AlBN2 (space group P3m1)
functional: GGA-PBEsol
lowest optical phonon at the zone centre (negative if imaginary): 301.5 cm⁻¹
mean electronic relative permittivity: 4.940
long-wavelength refractive index (mean over directions): 2.223
birefringence (extraordinary less ordinary index): 0.005

TiMo2 (space group I4/mmm)
functional: r2SCAN meta-GGA
lowest optical phonon at the zone centre (negative if imaginary): 221.8 cm⁻¹
resistivity from phonons at 300 K (in the basal plane): 7.910 μΩ cm
resistivity from phonons at 300 K (along c): 18.73 μΩ cm
electron-phonon coupling constant λ: 0.349
electrons' mean free path at 300 K: 8.690 nm

CaZnO2 (space group I41/amd)
functional: rigid-ion Morse (force field)
lowest optical phonon at the zone centre (negative if imaginary): -151.3 cm⁻¹

MoP (space group P-6m2), -1.5% uniaxial strain along [11-20]
functional: PET-OMAD-S (machine-learned potential)
lowest optical phonon at the zone centre (negative if imaginary): 401.9 cm⁻¹